Computed values

When the reaction Si-C + H2 → Si-H + H-C of one molecule with one Si-C bond in H-free amorphous silicon oxycarbide with 9 at.% C (Si₄₂C₁₀O₆₄ model) (single typical site, bond length 1.89 Å, target Si coordination: 2 O and 2 C, leaving C coordination: 4 Si, angles to the bond at C: 84°, 103°, 112°) is calculated with rev-vdW-DF2 on r2SCAN+rVV10 geometries (remark: not checked against measurements; the glass is a bond-switching model), the energy of the molecule beside the bond before it reacts (relative to the free gas and the empty glass) is 0.29 eV.
We ran PBE0-D3(BJ)/SMD//B3LYP-D4 on the aqueous cleavage of the Ta-N bond of TaO(OH)2-NHTaO(OH)2 (a cluster model of the oxidised surface of a nitride of Ta) by HCl (3 further explicit waters, etchant at 1 mol/L, its parts already together) (remark: this method missed its lab check; includes the metal's uptake of water; the metal may hold too few waters; forms with a further bridge, which can be much lower, were left out) and found that its Gibbs energy of the reactant complex relative to the separated reactants (25 °C) is -101.7 kJ/mol and its Gibbs energy of the product complex relative to the separated reactants (25 °C) is -163.4 kJ/mol.
When a substrate-free layer, 0.83 nm thick, parallel to the (111) plane of Cu (space group #225) (conduction along [101̄] at 300 K, 4 atomic planes thick) is calculated with PBEsol on rescaled r2SCAN geometries (remark: not checked against measurements), the ballistic conductance per width (Fermi level shifted by -0.2 eV) is 13.0 G₀/nm, the ballistic conductance per width (Fermi level shifted by -0.1 eV) is 13.1 G₀/nm, the ballistic conductance per width (Fermi level shifted by +0.1 eV) is 13.3 G₀/nm and the ballistic conductance per width (Fermi level shifted by +0.2 eV) is 13.5 G₀/nm.
When Mn on the Al site at the (112)[11̄0] symmetric tilt grain boundary in θ-CuAl₂ (Al-site substitution, d = 1.1 Å from the GB plane, GB area per solute 0.83 nm²) is calculated with r²SCAN (remark: not checked against measurements), the segregation energy from a substitutional site in bulk CuAl2 (negative if bound) is -0.37 eV.
When Si_O in baddeleyite-type HfO₂ (substitutional on Wyckoff letter e (multiplicity 4), CN(Hf) = 3, CN(O) = 1, overall mean neighbour distance 2.19 Å) is calculated with DD-RSH-CAM (remark: an unsure finite-size correction), the transition level above valence band (+6/+4) is 3.48 eV and the transition level below conduction band (+6/+4) is 3.30 eV.
We ran non-spin-polarized r2SCAN+rVV10//rev-vdW-DF2 on the reaction CH3N* → CH2N* + H* on tetragonal WSi2(112) (remark: the same calculation in rev-vdW-DF2 missed its lab check; these minima needn't be the lowest) and found that its forward barrier from the local minimum just before the transition state is 1.331 eV and its reverse barrier from the local minimum just after the transition state is 0.656 eV.
We ran transition-state theory on rev-vdW-DF2//r2SCAN+rVV10 (no better than guessing on published processes) on the initial uptake of methoxo(methyl)bis(methylcyclopentadienyl)hafnium after the inhibitor trimethoxy(propyl)silane (100 Pa; a layer with a one-molecule gap in each cell wherever it stays) on bare Cu(111) versus amorphous SiO2 with 4.1 OH per nm² (precursor at 10 Pa) (remark: this method missed its lab check on sticking probabilities; first steps on ideal surfaces, not a film's selectivity; one patch of a glass that a learned potential made; the limits are for a further step that takes 1 s or no time; the reference surface relaxed to a lower form; the slab has a lower form; this approach missed its lab check on selectivity; uptake on Cu(111) may be too high) and found that its lower limit of log10 of the uptake rate on Cu(111) over that on SiO2 (150 °C) is -11.7, its lower limit of log10 of the uptake rate on Cu(111) over that on SiO2 (250 °C) is -10.0, its lower limit of log10 of the uptake rate on Cu(111) over that on SiO2 (350 °C) is -8.3, its upper limit of log10 of the uptake rate on Cu(111) over that on SiO2 (150 °C) is -3.4, its upper limit of log10 of the uptake rate on Cu(111) over that on SiO2 (250 °C) is -3.3 and its upper limit of log10 of the uptake rate on Cu(111) over that on SiO2 (350 °C) is -2.7.
We ran CCSD(T)//ωB97X-D3(BJ) on gaseous CoMe (name: methylcobalt) (remark: not checked against measurements; spin-contaminated) and found that its vertical ionization energy is 7.51 eV, its adiabatic ionization energy is 7.49 eV and its vertical electron affinity is 0.63 eV.
We ran HSE06 on the N-for-O substitution in amorphous Ga-Zn oxide with 5 Ga to every 1 Zn (at the oxygen site whose three bonds to gallium measured 1.82, 1.84 and 1.95 Å before defect formation) (remark: a learned potential made the glass; not checked against measurements, and a related check on crystals missed; a single hole may be bound too weakly; one site in one model; may include the glass's own relaxation) and found that its transition level below conduction band (0/-1) is 1.20 eV and its transition level above valence band (0/-1) is 2.15 eV.
When AlCl₃F on Al-terminated RuAl(100) is calculated with optB88-vdW//rev-vdW-DF2 (remark: the same calculation in rev-vdW-DF2 missed its lab check), the formation energy (against Al(s), HCl(g), HF(g) and H2(g)) is -8.37 eV.
When the B–vacancy complex in Co (space group #194) (ferromagnetic, B next to 12 Co, including the vacancy's formation, B taken from α-rhombohedral B) is calculated with PBEsol on rescaled RPBE geometries (remark: not checked against measurements), the solution energy (without zero-point energy) is 0.73 eV.
We ran r2SCAN+rVV10 on N2H4 adsorbed on amorphous SiO2 with 4.1 OH per nm² (coverage 0.69 per nm², intact) (remark: one small patch, and a learned potential made the glass; the surface is metastable, as it has a lower form) and found that its shortest hydrogen bond (O-H···N, from the surface's H to the acceptor) is 1.65 Å, its largest change in N-H bond length on adsorption is 0.006 Å and its largest change in N-N bond length on adsorption is 0.001 Å.